DFT results

- C5H3ClN2O2 [P2_1/c]: r²SCAN+rVV10 field gradient Vzz (Cl) 35.9 ×10²¹ V/m², field gradient's asymmetry (Cl) 0.23, quadrupole coupling size (Cl) 71.0 MHz, highest NQR line (Cl) 35.8 MHz
- ordered Sc2Ga0.5Al0.5N [P-6m2]: r2SCAN field gradient Vzz (Ga) -18.6 ×10²¹ V/m², field gradient's asymmetry (Ga) 0.00, quadrupole coupling size (Ga) 77.0 MHz, highest NQR line (Ga) 38.5 MHz, field gradient Vzz (Al) -5.50 ×10²¹ V/m², field gradient's asymmetry (Al) 0.00
- Ge3 O1 Zr5 [P6_3/mcm]: r2SCAN field gradient Vzz (Ge) 9.25 ×10²¹ V/m², field gradient's asymmetry (Ge) 0.68, quadrupole coupling size (Ge) 43.9 MHz, highest NQR line (Ge) 7.03 MHz, field gradient Vzz (O) -0.70 ×10²¹ V/m², field gradient's asymmetry (O) 0.00
- LaRu2GeP [I4mm]: r2SCAN field gradient Vzz (P) 4.13 ×10²¹ V/m², field gradient's asymmetry (P) 0.00
- Ca1 Ge2 In3 La2 Pd1 [Amm2]: r2SCAN field gradient Vzz (Ca) 0.75 ×10²¹ V/m², field gradient's asymmetry (Ca) 0.51, quadrupole coupling size (Ca) 0.740 MHz, highest NQR line (Ca) 0.154 MHz, field gradient Vzz (La) -3.17 ×10²¹ V/m², field gradient's asymmetry (La) 0.71
- Cu1 La1 Si2 [Cmcm]: r2SCAN field gradient Vzz (La) -0.73 ×10²¹ V/m², field gradient's asymmetry (La) 0.87, quadrupole coupling size (La) 3.63 MHz, highest NQR line (La) 0.715 MHz, field gradient Vzz (Cu) -1.30 ×10²¹ V/m², field gradient's asymmetry (Cu) 0.07
- Cd1 Li2 O4 Si1 [Pmn2_1]: r2SCAN field gradient Vzz (Li) 0.032 ×10²¹ V/m², field gradient's asymmetry (Li) 0.04, quadrupole coupling size (Li) 0.030 MHz, highest NQR line (Li) 0.015 MHz, field gradient Vzz (Cd) -7.61 ×10²¹ V/m², field gradient's asymmetry (Cd) 0.47
- Ge1 Rh1 V1 [Pnma]: r2SCAN field gradient Vzz (V) 1.74 ×10²¹ V/m², field gradient's asymmetry (V) 0.04, quadrupole coupling size (V) 2.18 MHz, highest NQR line (V) 0.467 MHz, field gradient Vzz (Rh) 0.56 ×10²¹ V/m², field gradient's asymmetry (Rh) 0.24